At the PBEsol level, a neutral silver-on-aluminum antisite (next to 8 Al and 4 Ti) in TiAgCuAl9 (P4mm, tetragonal) (24 atoms per supercell, pure elements as reference) shows a formation energy of 0.5 eV.

According to r2SCAN+rVV10, a neutral missing cobalt atom (12-fold site) in Zr4Co7Ge3Si3 (R3m, rhombohedral) (34 atoms per supercell, pure elements as reference) (remark: doubtful: it includes the strain energy of another functional's geometry) has a formation energy of 1.9 eV.

According to PBEsol, selenium incorporated on the bromine sublattice (site 1 of 2) in Sc7CoBr12 (R-3, rhombohedral) (8.33% Se substitution) has a net spin moment of the cell of 0.999 μB and a largest spin moment on one atom of 0.113 μB.

According to LDA, magnesium incorporated on the indium sublattice (site 1 of 5) in In5GaPSb5 (Cm, monoclinic) (sublattice concentration 1/15) has a calculated gap between filled and empty levels of 0.000 eV.

At the SevenNet-0 (machine-learned potential) level, Ga2Ge2O7 (C2/m) shows a formation energy of -1.7 eV/atom.

At the HSE06 level, Ba2ZrTaO6 (Fm-3m, cubic) shows a volume of 14 Å³/atom.

At the PBEsol+DMFT level, Ni substituting for Co (11-fold site) in MnCo6P4 (P-6m2) (8.33% Ni) shows a largest lasting moment of a d shell in the paramagnet of 3.484 μB and a largest instantaneous moment of a d shell of 3.644 μB.

At the r2SCAN+SOC level, a neutral Zr vacancy (next to 2 C and 4 N) in Hf6Zr2CN7 (Pmmm) (32-atom cell, from the pure elements) (remark: doubtful: it includes the strain energy of another functional's geometry) shows a formation energy of 3.4 eV.

According to r2SCAN+rVV10, the (111) face of Rb2MnI6 (Fm-3m, cubic) (12.8 Å thin film) has a surface energy of 0.2 J/m2.

At the HSE06 level, zirconium incorporated on the calcium sublattice in Ca2Zn3InGa4 (C222, orthorhombic) (sublattice concentration 1/6) shows a density of states within about 0.4 eV of the Fermi level of 0.216 states/eV per atom.

According to N12, nickel incorporated on the platinum sublattice (8-fold site) in YPt3As (I4mm, tetragonal) (sublattice concentration 1/15) has a density of states within about 0.4 eV of the Fermi level of 0.484 states/eV per atom.

According to PBEsol, the (001) face of Pd2AsSe (P21/c, monoclinic) (5.7 Å thin film) has a surface energy of 0.9 J/m2.